Ga3PAs2 (Cc), +2.25% biaxial strain in the (010) plane by DFT (LDA) → electron effective mass m* 0.04 m_e
Pb2CuTeO6 (I4/m), +2% biaxial strain in the (001) plane, other dimensions held by r2SCAN+rVV10 → electron effective mass m* 1.42 m_e